Calculations on a surface Zr atom (bonded to 6 O, and to O of the adsorbate; 1.6 Å below the adsorbate-free surface's top heavy atom) beside the adsorbed product of the step O-Hf(C5H5)(NMe2)2* + H2O → O-Hf(C5H5)(NMe2)(OH)* + HNMe2 (earlier: HfCp(NMe2)3 binds at O-H and loses NMe2 as HNMe2) on hydroxylated m-ZrO2(-111) at a bridging OH coverage of 4.5 nm⁻² (areal coverage of 0.75 per square nanometer) with HSE06 ΔSCF on r²SCAN+rVV10 geometries (remark: its lab check passed, but had no case like this; its calibration, in a metal, may not carry over; the product may have lower forms; less sure for a transition metal in a compound) yield a Zr 3d5/2 BE (vs. E_vac of the adsorbate-free surface, one-point calibration to experiment) of 186.14 eV. Calculations on the gas-phase dissociative ionization e⁻ + RuCpCl → RuCl⁺ + Cp + 2 e⁻ with r²SCAN-D4//ωB97X-D3(BJ) (remark: not checked against measurements) yield a thermodynamic threshold energy at 0 K of 12.50 eV. With ωB97M-V/SMD//B3LYP-D4, we obtain for the second saddle point along the reaction path for Ga–As bond rupture by H3PO4 in water-solvated Ga(OH)2(H2O)-AsH2 (cluster model for GaAs) (1 further explicit water, etchant at 1 mol/L, a path on which the metal first binds the new group; at this point: 2 H transfers) a WBI of the Ga–As bond to the leaving group of 0.80, an IAO atomic charge at the Ga centre of 1.14 e and a leaving-arsenic IAO charge of 0.11 e. Calculations on a C atom (in a molecule with no bond to the surface; bonded to 2 H and 2 C; one of 2 alike) of intact adsorbed BuOH on α-cristobalite SiO2(101) with 4.9 Q³ silanols/nm² (areal coverage of 0.61 per square nanometer) with HSE06 ΔSCF on r²SCAN+rVV10 geometries (remark: not checked against measurements) yield a core-level C 1s binding-energy shift (relative to C bonded to 2 H and 2 C in gaseous BuOH, 1.52 and 1.52 Å from its heavy neighbours) of -0.13 eV. Calculations on the etch step (*Ge)2(*SiH)GeH + Br(g) → (*Ge)2(*SiH)Ge• + HBr(g) (Br• taking H) on Si0.5Ge0.5(100)-(2×1), with one H on each dimer atom (1.22 nm² cell) with RPBE//r²SCAN+rVV10 (remark: not checked against measurements; one random arrangement of the alloy; without the halogen atom's spin-orbit coupling) yield a reaction energy from separated reactants to separated products of -0.89 eV and a reaction energy from separated reactants to adsorbed products of -0.87 eV. Calculations on an O atom (neighbours Ga at 1.97 Å (which has 5 O), Zn at 2.06 Å (5 O), In at 2.11 Å (5 O), In at 2.24 Å (6 O); 2.59 Å from the defect) at an O vacancy (charge 0; the missing O was bonded to 3 In and 1 Zn; nearest metals In at 1.5 Å, Zn at 1.8 Å, In at 2.3 Å, In at 2.9 Å and Zn at 3.3 Å) in In-Ga-Zn oxide (amorphous, 5:1:6 metal atomic ratio) with LAK with a full core hole on r²SCAN geometries (remark: such values missed their lab check; a learned potential made the glass) yield a ΔE_onset (O K-edge XAS, relative to the same atom without the defect) of -0.50 eV and a centre-of-gravity shift of the O K-edge absorption spectrum with respect to the same atom in the defect-free cell of -0.16 eV. Calculations on the gas-phase dissociative electron attachment e⁻ + TaMeCl2 → TaMeCl + Cl⁻ with CCSD(T)//ωB97X-D3(BJ) (remark: not checked against measurements; a ground state's spin is unsure) yield a thermodynamic threshold energy at 0 K of 1.57 eV. With scalar-relativistic Hartree-Fock, we obtain for an isolated pair of neutral C and V atoms (lowest electronic state found, head-on collision, by centre-of-mass energy) (remark: not checked against measurements) a distance of closest approach r0 at E = 3000 eV of 0.2012 Å. Calculations on the reaction Ru(tmm)(CO)3 → C7H5O3Ru* + H* (by C-H scission; Ru(tmm)(CO)3 = tricarbonyl(trimethylenemethane)ruthenium) at a full inhibitor layer of methanethiol (bound by MeSH → CH3S* + ½ H2; 6.3 per nm²), less one molecule per cell, on bare (0001) face of ruthenium (1.57 nm² surface unit cell, gas-phase pressure of 10 Pa) with transition-state theory on r²SCAN+rVV10 (remark: not checked against measurements; an unconfirmed saddle; other bonds change too; the inhibitors move aside, over an unknown barrier; with estimated vibrations) yield a log10 of the rate constant of the reverse reaction in s⁻¹ at 250 °C of 5.3. Calculations on LaAlO3 with the perovskite structure (coherently strained (110) film, biaxial ε∥ = +2%, C2/c symmetry, referred to pseudocubic axes with b ≥ a) with r²SCAN+rVV10 (remark: not checked against measurements) yield a lattice parameter a of 3.799 Å, a b-axis lattice constant of 3.799 Å, a lattice parameter c of 3.856 Å, a V_cell/Z of 55.63 Å3, a mean interoctahedral B–X–B bond angle of 168.7 deg and a greatest deviation of any interaxial angle from 90° of 1.7 deg. With r²SCAN, we obtain for interstitial Cu in hexagonal La2O3 a net atomic charge of Cu from Bader analysis, defect charge state +3 of 1.13 e, a net atomic charge of Cu from Bader analysis, defect charge state +2 of 0.96 e, a net atomic charge of Cu from Bader analysis, defect charge state +1 of 0.62 e and a net atomic charge of Cu from Bader analysis, defect charge state -1 of -0.22 e. With optB88-vdW//r²SCAN+rVV10, we obtain for the reaction [C2H3O2]* + Ru(EtCp)2 → EtCp* + [C2H3O2]Ru(EtCp) (Ru(EtCp)2 = bis(ethylcyclopentadienyl)ruthenium) at a full inhibitor layer of acetic acid (bound by AcOH + OH* → C2H3O2* + H2O; 3.4 per nm²), less one molecule per cell, on amorphous WO3 with an OH density of 4.1 nm⁻², as a model of native W oxide (slab cell with a surface area of 1.46 nm²) (remark: not checked against measurements; a higher saddle may lie on the way; an inhibitor lifts off the surface, over an unknown barrier; from a constrained structure, not a true saddle; its electronic state is in doubt; may be too low, as electrons probably enter the slab's coarsely sampled conduction band; one patch of a glass that a learned potential made) an ETS − EIS, with the adsorbed state as initial state (IS) of 2.35 eV. Calculations on the gas-phase reaction Rh(CO)3 → Rh(CO)2 + CO with CCSD(T)//PBE0-D3(BJ) (remark: not checked against measurements) yield an enthalpy of bond dissociation at 298 K of 131.2 kJ mol⁻¹. With HSE06 on r²SCAN geometries, we obtain for a Zn atom (bonded to 4 O at 1.86 to 2.06 Å) in Ga-Zn-O in the amorphous phase (Ga:Zn at. ratio 5:1) (quenched structure 2, no defects) (remark: such values missed their lab check; a learned potential made the glass) a QCC C_Q for Zn-67 of 25.1 MHz. With ωB97M-V//ωB97X-D3(BJ), we obtain for the gas-phase dissociation AlH2(OMe)⁻ → AlH(OMe) + H⁻ (remark: not checked against measurements) a 0 K dissociation energy of 2.89 eV. With optB88-vdW//rev-vdW-DF2, we obtain for Ir(211) with adsorbed BF2 (remark: the same calculation in rev-vdW-DF2 missed its lab check) a formation energy taking HF(g), BH3(g) and H2(g) as reference states of -3.99 eV. Calculations on Zn-site Si in GaInZnO4 (#160) (modeled as ordered, 1 x 10^20 defects per cm^3 of charge +2, ignoring phonon scattering by free carriers, mean over all directions) with PBEsol (partly with r²SCAN force constants) + T-matrix and Boltzmann transport (remark: the same calculation in r2SCAN missed its lab check on dopants that give free carriers; the defect's scattering is probably a little low; the real, disordered material conducts heat much less well) yield a lattice thermal conductivity at 300 K with defect scattering from force-constant changes only of 17.5 W/m-K. Calculations on a Ru atom (bonded to 10 C, and to Al of the surface) of intact adsorbed Ru(EtCp)2 on bare alpha-Al2O3 (0001) (areal coverage of 0.73 per square nanometer) with r²SCAN ΔSCF on r²SCAN+rVV10 geometries (remark: not checked against measurements; less sure for a transition metal in a compound) yield a core-level Ru 3d5/2 binding-energy shift (relative to Ru bonded to 10 C in gaseous Ru(EtCp)2) of 0.69 eV, an initial-state part of the Ru 3d5/2 shift (relative to Ru bonded to 10 C in gaseous Ru(EtCp)2) of 1.57 eV and a final-state (screening) part of the Ru 3d5/2 shift (relative to Ru bonded to 10 C in gaseous Ru(EtCp)2) of -0.88 eV. Calculations on an isolated pair of neutral Pd and Re atoms (lowest electronic state found) with scalar-relativistic r²SCAN yield a highest occupied molecular orbital (HOMO) energy at r = 0.4 Å of -4.37 eV, a highest occupied molecular orbital (HOMO) energy at r = 0.45 Å of -4.00 eV, a highest occupied molecular orbital (HOMO) energy at r = 0.5 Å of -3.69 eV, a highest occupied molecular orbital (HOMO) energy at r = 0.6 Å of -4.68 eV, a highest occupied molecular orbital (HOMO) energy at r = 0.7 Å of -4.09 eV and a highest occupied molecular orbital (HOMO) energy at r = 0.8 Å of -4.01 eV. Calculations on a polar o-phase (Pca21) Hf0.5Zr0.5O2 (011) film with 8 layers of metal ions and vacuum on both sides (polar axis c, Hf and Zr in alternate planes, at -3% biaxial strain, with 1 × (OH⁻ added on the positive face and H⁺ added on the negative face) per 35 Å² cell) with HSE06 on r²SCAN+rVV10 geometries (remark: not checked against measurements) yield a surface energy per unit area (mean of both faces, relative to the equally strained crystal and free H2O at 0 K) of 1.04 J/m2, an energy relative to the bulk monoclinic (P21/c) phase without strain and free H2O at 0 K of 427.4 meV per cation and an energy of the corresponding bulk at the same strain with respect to unstrained monoclinic (P21/c) bulk of 141.5 meV per cation. Calculations on ordered Pb-for-Si substitution (1 per 16 Si sites) in Si (#227) (charge-neutral Si15Pb cell with F-43m symmetry, under [111] uniaxial tensile stress, remaining stresses zero) with r²SCAN yield a [1-10] lateral strain at a longitudinal tensile strain of 1% of -0.2 %, a [1-10] lateral strain at a longitudinal tensile strain of 2.5% of -0.4 %, a [1-10] lateral strain at a longitudinal tensile strain of 5% of -0.8 %, a [1-10] lateral strain at a longitudinal tensile strain of 7.5% of -1.1 %, a [1-10] lateral strain at a longitudinal tensile strain of 10% of -1.3 % and a [1-10] lateral strain at a longitudinal tensile strain of 12.5% of -1.5 %. With ωB97M-V//ωB97X-D3(BJ), we obtain for the gas-phase reaction e + NHCl2 → NHCl + Cl⁺ + 2e (remark: not checked against measurements) a thermodynamic threshold energy at 0 K of 15.01 eV. With rev-vdW-DF2, we obtain for the reaction Mo(PhEt)2* + O* → Mo(cyclo[C(CHCH3)CHCHCHCHCH])(PhEt)* + OH* on Mo(110) precovered with 4.6 O per nm² (1.75 nm² cell, PhEt: ethylbenzene) (remark: this method missed its lab check on clean surfaces' barriers; the clean surface's cell may differ in width) a ΔEa,app (covered − clean), with gas-phase reference states of 0.79 eV. With HISS, we obtain for near-interface V_O in a Hf0.5Zr0.5O2/SiO2/Si(001) heterostructure (3.7 Å into the amorphous Hf0.5Zr0.5O2 from interface 3, the second interface of SiO2 with Hf0.5Zr0.5O2, at a site bonded to 2 Hf + 1 Zr, Fermi level at the VBM of Si, against O2 molecules) (remark: one site in one model; not checked against measurements) a formation energy (q = 0) of 6.60 eV. With B3LYP-D4/C-PCM, we obtain for Si(OH)3-SiH3(aq) (prior to attack on the bond marked by the dash) an interatomic distance r(Si-Si) for the bond to the departing group of 2.341 Å. Calculations on the reaction Si-CH3 + HCl → Si-Cl + CH4 of one molecule with one Si-CH3 bond in hydrogenated amorphous SiCN with 39 atomic percent hydrogen (simulated as Si36N22C28H54) (one representative site, d(Si–C) = 1.86 Å, attacked Si bound to 2 N + 2 C, leaving C to 3 H + 1 Si, ∠Si–C–X = 110°, 110°, 113°) with transition-state theory on r²SCAN+rVV10 (remark: not checked against measurements; the glass is a bond-switching model; the highest of 2 saddles; a higher saddle may lie on the way; no tunnelling or back reaction) yield a log10 of the attempt frequency in s⁻¹ at 25 °C, including the zero-point energy factor of 12.6, a log10(k/s⁻¹) at 400 °C, with the molecule already next to the bond of 2.2, a common logarithm of the rate per bond in s⁻¹ at sorption equilibrium with 1 bar of gas at 400 °C of -3.3, a log10 of the attempt frequency in s⁻¹ at 400 °C, including the zero-point energy factor of 12.5, a log10(k/s⁻¹) at 900 °C, with the molecule already next to the bond of 6.6 and a common logarithm of the rate per bond in s⁻¹ at sorption equilibrium with 1 bar of gas at 900 °C of 0.7. Calculations on Mg-site Ge in Al2MgO4 spinel (#227) (atoms exchanged with reservoirs of the pure elements) with r²SCAN with HSE06 band edges (remark: not checked against measurements) yield a formation energy for EF in the middle of the band gap of 4.12 eV and a most stable charge state with the Fermi level at midgap of 2 e. With harmonic transition-state theory on RPBE//rev-vdW-DF2, we obtain for the reaction H2O* + Cl* → HCl* + OH* on Rh(111) precovered with 6.0 Cl per nm² (1.01 nm² cell) (remark: the barrier may be too high, as the path starts above the reactants' lowest state) a lg(kf/s⁻¹) at 200 °C, site-normalised, unit coverages of 0.5, a lg(kf/s⁻¹) at 300 °C, site-normalised, unit coverages of 2.7, a lg(kf/s⁻¹) at 400 °C, site-normalised, unit coverages of 4.3 and a log10 of the backward rate constant in site⁻¹ s⁻¹ at 300 °C and unit coverages of 13.1. Calculations on a substitutional Pd impurity in cubic diamond (C) (q = -1, S = 3/2, without phonon–carrier scattering, n_def = 1×10²⁰ cm⁻³) with HSE06 (partly with r²SCAN force constants) + T-matrix and Boltzmann transport (remark: the same calculation in r2SCAN missed its lab check on dopants that give free carriers; leaves out scattering by the defect's spin or reorientation; from a small supercell, whose images affect the defect strongly) yield a lattice thermal conductivity at 300 K with a boundary scattering length of 20 nm of 63.8 W/m-K, a lattice thermal conductivity at 300 K with a boundary scattering length of 100 nm of 175 W/m-K and a lattice thermal conductivity at 300 K with a boundary scattering length of 1000 nm of 338 W/m-K. With harmonic transition-state theory on r²SCAN+rVV10//rev-vdW-DF2, we obtain for the reaction AlH2(dmap)* → AlH2* + dmap* on Cu(111) (dmap: 1-dimethylamino-2-propoxide) (remark: the same calculation in rev-vdW-DF2 missed its lab check on barriers; only an estimate, as no saddle converged; further bonds break past the saddle) a log10(k1/s⁻¹), forward step, T = 200 °C of -8.9, a log10(k1/s⁻¹), forward step, T = 300 °C of -5.1, a log10(k1/s⁻¹), forward step, T = 400 °C of -2.5, a log10 of the backward rate constant in site⁻¹ s⁻¹ at 300 °C and unit coverages of 4.7 and a log10 of the fraction of gas-phase collisions with the surface that lead to reaction at 300 °C of -4.5. Calculations on the vapor-phase abstraction reaction of WO2Cl2 with hydrogen atoms producing WO2Cl and HCl with PW6B95-D3(BJ)//ωB97X-D3(BJ) (remark: the same calculation in ωB97M-V missed its lab check on transition metals' reaction enthalpies; strong spin-orbit coupling is left out) yield a heat of reaction ΔH at 298 K of 16.8 kJ mol⁻¹. Calculations on an O atom (bonded to 3 In; 3.05 Å from the defect) at interstitial H (charge +1; as a hydroxyl; nearest metals Ga at 2.5 Å, In at 2.6 Å, In at 2.6 Å, Zn at 2.8 Å and In at 2.9 Å) in In-Ga-Zn oxide (amorphous, 2:1:1 metal atomic ratio) with r²SCAN (remark: not checked against measurements; a learned potential made the glass; without the cell's charged background, about 0.2 eV higher per unit of positive charge; with the core hole its sign may differ) yield an initial-state O 1s core-level binding energy shift relative to the O average in the defect-free film of -0.01 eV and an O 1s binding energy shift in the initial-state approximation, relative to the same atom without the defect of -0.09 eV.